Simulation summary

Formula; Symmetry; System; Method; Result
MnO2; Pnnm; -; DFT (PBEsol); "lattice constant a 4.326 Å; lattice parameter b 4.412 Å; unit-cell parameter c 2.828 Å"
PtIn5; I4/mcm; (100) surface, 10.5 Å film; DFT (PBEsol); vacuum work function 4.09 eV